Computed values

PBEsol on HSE06 geometries run on α-aluminum(III) oxide [No. 167], missing aluminum atom, charge -1, spin 1, about C1 symmetry, nucleus: Al with 6 O at 1.76 to 2.08 Å, 1.94 Å from the atom with the most spin, mean of 2 alike (remark: the isotropic part lacks core polarization) finished: isotropic ²⁷Al hyperfine coupling a = -7.43 MHz, axial ²⁷Al hyperfine coupling b (A∥ = a + 2b) = 0.44 MHz
DD-PBE0 on HSE06 geometries run on wurtzite AlN [P63mc], N on Al's site, charge -2, spin 1, about Cs symmetry, nucleus: Al with 4 N at 1.88 to 1.89 Å, 4.47 Å from the atom with the most spin, mean of 2 alike (remark: the isotropic part lacks core polarization) finished: isotropic ²⁷Al hyperfine coupling a = 2.50 MHz, axial ²⁷Al hyperfine coupling b (A∥ = a + 2b) = 0.38 MHz